Relaxed structures from a DFT study of Mg on Hf's site next to Zr on Hf's site in HfO2 (Pca21)

They can include metastable forms and reference structures, such as a clean host or a free molecule. Learned potentials proposed many of the starting structures, and made any amorphous part.

A periodic cell (Hf46MgO96Zr, charge -2), relaxed in r2SCAN:
144
Lattice="-5.2462 -10.0603 5.0588 -5.2462 5.0301 -10.1176 5.2462 -5.0301 -10.1176" pbc="T T T"
Hf -0.17 -1.175 -17.712
O -1.406 -4.833 -16.437
O -1.399 0.195 -16.449
O -0.696 -2.163 -15.888
Hf -2.447 -6.203 -15.17
Hf 0.183 -3.857 -15.181
Hf -2.455 -1.158 -15.19
O -3.818 -5.217 -13.903
O -1.206 -4.833 -13.91
O -3.838 -0.207 -13.901
O -1.222 0.2 -13.926
O -4.54 -7.895 -13.359
O 0.702 -2.864 -13.364
O -1.925 -2.165 -13.376
O -1.923 -7.191 -13.35
O -4.548 -2.864 -13.348
Hf -0.176 -1.168 -12.664
Hf -2.79 -8.89 -12.65
Hf -5.403 -6.199 -12.644
Hf -0.164 -6.186 -12.633
Hf 2.448 -3.862 -12.645
Hf -2.784 -3.845 -12.632
Hf -2.794 1.169 -12.641
O -4.027 -10.255 -11.392
O -1.409 -9.857 -11.373
O -4.024 -5.226 -11.376
O 1.217 -5.213 -11.365
O -1.417 -4.845 -11.381
O 3.843 -4.831 -11.378
O -4.035 -0.188 -11.375
O -1.398 0.184 -11.406
O -0.704 -2.175 -10.866
O -3.324 -7.893 -10.833
O -5.948 -7.187 -10.827
O -0.697 -7.198 -10.819
O -3.33 -2.86 -10.822
O 1.94 -2.859 -10.832
O -5.949 -2.157 -10.814
O -3.317 2.158 -10.81
Hf -2.449 -11.243 -10.118
Hf -5.083 -8.887 -10.133
Hf 0.162 -8.89 -10.107
Hf -2.451 -6.198 -10.112
Hf 2.792 -6.194 -10.114
Hf -5.073 -3.858 -10.114
Hf 0.188 -3.804 -10.057
Hf -2.414 -1.164 -10.078
Hf -5.074 1.168 -10.108
O -3.845 -10.251 -8.869
O -3.846 -5.227 -8.851
O -1.203 -4.866 -8.856
O -6.48 -4.836 -8.854
O 4.028 -4.834 -8.856
O -1.281 0.259 -8.882
O -1.217 -9.873 -8.846
O 1.412 -5.256 -8.839
O -3.87 -0.216 -8.848
O -6.475 0.198 -8.846
O -1.933 -12.219 -8.285
O -4.557 -7.894 -8.31
O 0.691 -7.91 -8.28
O -7.186 -7.189 -8.283
O -1.924 -7.207 -8.297
O 3.32 -7.198 -8.289
O -4.584 -2.874 -8.286
O 0.727 -2.873 -8.309
O -7.185 -2.159 -8.286
O -1.936 -2.184 -8.332
O -4.544 2.158 -8.292
Hf -0.171 -11.25 -7.586
Hf -2.807 -8.891 -7.583
Hf 2.45 -8.891 -7.586
Hf -5.425 -6.207 -7.579
Hf -0.169 -6.205 -7.581
Hf -8.053 -3.863 -7.595
Zr -2.77 -3.822 -7.591
Hf 2.41 -3.822 -7.589
Hf -5.419 -1.169 -7.588
Hf -2.755 1.135 -7.599
Mg -0.197 -1.239 -7.479
O -4.037 -10.264 -6.347
O 1.219 -10.26 -6.318
O -1.41 -9.861 -6.317
O -9.277 -5.228 -6.324
O -4.049 -5.231 -6.306
O 1.215 -5.232 -6.319
O -1.407 -4.854 -6.313
O -6.66 -4.833 -6.319
O -4.025 -0.196 -6.326
O -1.41 0.215 -6.298
O -0.682 -12.222 -5.764
O -3.33 -7.882 -5.793
O 1.929 -7.896 -5.767
O -5.947 -7.199 -5.752
O -0.697 -7.2 -5.756
O -8.561 -2.869 -5.763
O -5.945 -2.159 -5.758
O -3.32 2.165 -5.755
O -3.338 -2.86 -5.746
O 1.937 -2.89 -5.732
O -0.725 -2.186 -5.646
Hf 0.168 -13.921 -5.06
Hf 0.174 -8.889 -5.054
Hf -7.691 -6.212 -5.051
Hf -2.466 -6.211 -5.053
Hf -5.074 -3.857 -5.055
Hf -2.421 -1.166 -5.066
Hf -2.461 -11.217 -5.046
Hf -5.087 -8.929 -5.02
Hf 0.161 -3.848 -5.047
O -3.76 -10.158 -3.864
O -1.174 -9.874 -3.789
O -9.088 -5.221 -3.799
O -3.842 -5.218 -3.785
O -6.465 -4.829 -3.789
O -1.225 -4.828 -3.779
O -3.843 -0.196 -3.788
O -1.218 0.202 -3.78
O -1.908 -12.213 -3.229
O -4.553 -7.873 -3.229
O -7.189 -7.164 -3.205
O -1.925 -7.196 -3.236
O -4.56 -2.868 -3.216
O 0.685 -2.885 -3.198
O -1.953 -2.139 -3.174
Hf -2.808 -8.914 -2.529
Hf -5.422 -6.204 -2.519
Hf -0.173 -6.2 -2.523
Hf -2.8 -3.852 -2.518
Hf -0.178 -1.177 -2.527
O -3.992 -10.266 -1.28
O -1.382 -9.851 -1.267
O -4.035 -5.219 -1.255
O -1.414 -4.835 -1.255
O -3.332 -7.891 -0.702
O -5.937 -7.189 -0.695
O -3.323 -2.87 -0.682
O -0.692 -2.158 -0.687
Hf -5.079 -8.942 -0.051
Hf -2.475 -11.215 -0.028
Hf -2.463 -6.21 0.003
O -3.856 -10.269 1.262
O -3.845 -5.231 1.271
O -4.554 -7.908 1.824
